First-principles data

We ran GGA-PBEsol on Cu₃Ag₂Cd in Cmmm and found that its volume is 15 Å³ per atom.
We ran PET-OMAD-S (machine-learned potential) on Cd2ZnSe3 in Imm2 and found that its volume is 26 Å³ per atom.